First-principles data

Calculations on In₂GaN₃ (space group P3̄m1) (at p = 15 GPa) with DFT-r2SCAN (remark: without LO-TO splitting) yield a top optical phonon of 643 cm-1. With DFT-PBEsol, we obtain for Ti₆SeO₅ (space group P6̄2m) (biaxially strained by +1% in the (101̄0) plane) (remark: without LO-TO splitting) a top optical phonon of 471 cm-1. Calculations on Ca₂P₂O₇ (space group C2/m) with AM05 (remark: without LO-TO splitting) yield a top optical phonon of 1070 cm-1. Calculations on ZnCoB (space group P4/nmm) with PET-OMat-S (machine-learned potential) yield a volume of 10.5 Å³/atom. Calculations on ZrTiSe6 (space group Pm) with PBEsol+DMFT yield a largest lasting moment of a d shell in the paramagnet of 0.065 μB and a largest instantaneous moment of a d shell of 1.503 μB. Calculations on rock-salt MgSe (space group Fm-3m) (+4.5% biaxial strain in the (110) plane) with DFT-r2SCAN yield an energy relative to the unstrained cell of 34.63 meV/atom and a mean in-plane stress, positive in tension of 5.704 GPa. With DFT-r2SCAN, we obtain for KNa₂CaH₅ (space group Immm) an energy of formation of -0.33 eV/atom. Calculations on CuZnIn (space group F4̄3m) (keeping the PtZnIn lattice) with DFT-HSE06 yield a density of states within about 0.2 eV of the Fermi level of 0.308 states/eV per atom and a mean Fermi velocity of 14.23 10⁵ m/s. Calculations on AlPOTeSe2 (space group P1) with DFT-r2SCAN yield an energy of formation of -0.86 eV/atom. With PBEsol0, we obtain for Bi₃AsS₃Te₃ (space group Pm) a calculated smallest direct gap of 1.438 eV. With DFT-HSE06, we obtain for GaAl₂B₂P₅ (space group R3m) a calculated smallest direct gap of 1.718 eV. Calculations on SrLiSi (space group P6₃/mmc) with PET-OMat-S (machine-learned potential) yield a bulk modulus of 30 GPa. Calculations on RuNi7 (space group Fm-3m) with DFT-r2SCAN yield a density of 9.570 g/cm³, a mean distance to the nearest neighbour of 2.504 Å, a lattice constant a of 7.083 Å and a mean distance from the Ru site to its 12 nearest neighbours of 2.504 Å. Calculations on CdPbAs₂ (space group P4̄m2) with DFT-r2SCAN yield a density of states within about 0.2 eV of the Fermi level of 0.121 states/eV per atom, a shear modulus (Hill average) of 19.32 GPa, a Young's modulus (Hill average) of 51.25 GPa, an elastic constant C11 of 77.12 GPa, an elastic constant C12 of 29.96 GPa and an elastic constant C13 of 40.94 GPa. With r2SCAN+D3(BJ), we obtain for HfZrPt₂S₆Se₂ (space group Cm) a highest zone-centre vibration of the computed cell of 336.6 cm⁻¹ and an energy of mixing from ZrPtS3Se and HfPtS3Se in the P3m1 structure of 0.167 meV/atom. With PET-OMAD-S (machine-learned potential), we obtain for ZnSnPAs (space group R3m) a shear modulus (Hill average) of 30.16 GPa, a Young's modulus (Hill average) of 77.38 GPa, an elastic constant C11 of 115.0 GPa, an elastic constant C12 of 43.60 GPa, an elastic constant C13 of 27.03 GPa and an elastic constant C33 of 110.6 GPa.